Calculated properties

1. tetragonal Ca3ZnTa4N4O8 (P-42m, no. 111): PBEsol (remark: doubtful) average electron effective mass 1.10 m_e
2. trigonal CdCo2F6 (P-31m, no. 162): r2SCAN (remark: doubtful: two programs disagree under PBEsol) average electron effective mass 0.49 m_e
3. monoclinic Pb4CdTeSSe3 (Pm, no. 6): GAM average electron effective mass 0.18 m_e
4. tetragonal Tl2PtCl5Br (I4mm, no. 107): BEEF-vdW average electron effective mass 0.69 m_e
5. tetragonal FrCs2NbO4 (I-42m, no. 121): TASK average electron effective mass 0.51 m_e
6. triclinic Mg2Cd3Hg3Se2Te6 (P1, no. 1): r2SCAN average electron effective mass 0.07 m_e
7. trigonal Sb4Te3SeBr4 (P3m1, no. 156): r2SCAN+D3(BJ) average electron effective mass 0.23 m_e
8. orthorhombic KPbF2Br (Cmcm, no. 63): optB86b-vdW average electron effective mass 0.93 m_e